Formula; Space group; Case; Theory; Remark; E_form [eV/atom]
Pb7In3O2; Cmmm; -; MACE-MPA-0 (machine-learned potential); -; -0.30
Ba2MgB2O6; R-3m; -; WC; -; -2.83
MgZn6Se5Te2; R3m; -; PET-OMAD-S (machine-learned potential); -; -0.62
cubic Cu₂CoSn; F4̄3m; -; BEEF-vdW; -; 0.10
orthorhombic Fe₃Co; Cmmm; -; PET-OMat-S (machine-learned potential); -; -0.01
MgZn2HgS4; I-4; -; DFT (r2SCAN); -; -0.95
rhombohedral Na₂LiWO₃F₃; R3; -; hybrid DFT (HSE06); -; -2.59
orthorhombic TiRuNi₃Ga₃; Amm2; -; DFT-PBEsol; -; -0.47
Co2Au6Ni; Fmmm; -; N12; doubtful: it includes the strain energy of another functional's geometry; 0.15
trigonal AuAgPd₆In₄; P3m1; -; MACE-MPA-0 (machine-learned potential); -; -0.39
monoclinic As₂Te₅; C2/m; -; rev-vdW-DF2; -; 0.05
triclinic Cu₂ZnSnS₂Se₂; P1; P1-ordered, unlike-pair fraction 50%; MS-B86bl; doubtful: it includes the strain energy of another functional's geometry; -0.32
monoclinic Co₂Fe₂Ni₃; Cm; -; BEEF-vdW; doubtful: it includes the strain energy of another functional's geometry; -0.01
monoclinic Zn₃HgSe₄; Cm; -; hybrid DFT (HSE06); -; -0.71
Mo2GaC; C2/m; -; DFT (r2SCAN); -; -0.11
hexagonal CuCoS₂; P6₃/mmc; -; DFT (r2SCAN); -; -0.41